First-principles data

harmonic transition-state theory on optB88-vdW//rev-vdW-DF2 run on the reaction cyclo[CH2CH2CHCHCH]* → CpH* + H* on Ru(10-15) (remark: the same calculation in rev-vdW-DF2 missed its lab check on barriers) finished: log10 of the forward rate constant in s⁻¹ at 200 °C = 11.1, log10 of the forward rate constant in s⁻¹ at 300 °C = 11.4, log10 of the forward rate constant in s⁻¹ at 400 °C = 11.6, log₁₀(k_−1/s⁻¹), reverse step, per site with θ = 1 for each reacting adsorbate, T = 300 °C = 6.7
harmonic transition-state theory on rev-vdW-DF2 run on dissociation step *CCCHCHCC → *CCHCHCC + *C on the (321) facet of Mo (remark: this method missed its lab check on barriers) finished: log10 of the forward rate constant in s⁻¹ at 200 °C = 3.7, log10 of the forward rate constant in s⁻¹ at 300 °C = 5.3, log10 of the forward rate constant in s⁻¹ at 400 °C = 6.5, log₁₀(k_−1/s⁻¹), reverse step, per site with θ = 1 for each reacting adsorbate, T = 300 °C = 2.6